We ran GGA-PBEsol on a two-dimensional (2D) nanosheet of I$_{2}$La (+1.6% biaxial strain in its plane) and found that its work function φ is 3.90 eV.
When Na3Mn2PdO6 in C2/m is calculated with PBE+U, the heat of formation is -1.73 eV per atom.
We ran GGA-PBEsol on Zn4Te3S in P-43m (-2.4% biaxial strain in the (001) plane, other dimensions held) and found that its electron effective mass is 0.24 m0.
When AlNTi$_{3}$ in Pm$\bar{3}$m, #221 (-0.75% biaxial strain in the (001) plane) is calculated with GGA-PBE, the calculated E$_{g}$ is 0.00 eV.